Within SevenNet-l3i5 (machine-learned potential), Cr$_{2}$Fe$_{3}$Ni$_{4}$ (C2/m) is found to have a bulk modulus of 145 GPa. Within PET-OMat-S (machine-learned potential), Fe$_{2}$Co$_{7}$ (P$\bar{6}$2m) is found to have a bulk modulus of 130 GPa. Within DFT-PBEsol, V$_{3}$W$_{5}$ (Im$\bar{3}$m) is found to have a bulk modulus of 281 GPa. HfSn$_{2}$PtSe$_{8}$ (P2/m) was studied in PET-OMat-S+D3(BJ) (machine-learned potential), where its bulk modulus equals 38 GPa.